Calculated properties

[MACE-MPA-0+D3(BJ) (machine-learned potential)] orthorhombic LaAlO₃ in Imma, neutral O vacancy (VO) (site 1 of 2), 40-atom supercell, referenced to the pure elements: formation energy = 6.3 eV
[PET-OMAD-S (machine-learned potential)] Ge3C in P3m1, neutral Ge vacancy (site 2 of 6), 32-atom cell, Ge-rich: formation energy = -0.4 eV
[MACE-MPA-0 (machine-learned potential)] cubic NiSi₂ in Fm-3m, neutral Ni vacancy (VNi), in the nickel-rich limit, using a cell of 24 atoms: formation energy = 2.4 eV
[PET-OMAD-S (machine-learned potential)] trigonal YSc₅N₆ in P-3m1, neutral N vacancy (VN) (site 3 of 3), 36-atom supercell, referenced to the pure elements: formation energy = 3.5 eV
[DFT (PBE)] CuAu-ordered InGaSb2 in P-4m2, neutral Ga-on-In antisite, 32-atom cell, from the pure elements (remark: doubtful: it includes the strain energy of another functional's geometry): formation energy = -0.4 eV
[r2SCAN meta-GGA] normal spinel Mg2TiO4 in Fd-3m, neutral Mg-on-Ti antisite, 28-atom cell, from the pure elements (remark: doubtful: it includes the strain energy of another functional's geometry): formation energy = 7.4 eV
[DFT-LDA] MAX-phase Ti₂AlN, neutral N antisite on the Al site (NAl), 32-atom supercell, referenced to the pure elements (remark: doubtful: it includes the strain energy of another functional's geometry): formation energy = 1.2 eV
[PW91] monoclinic CaV₂O₆ in C2/m, neutral O vacancy (Vac_O) (site 1 of 3), 27-atom supercell, referenced to the pure elements (remark: doubtful: it includes the strain energy of another functional's geometry): formation energy = 4.5 eV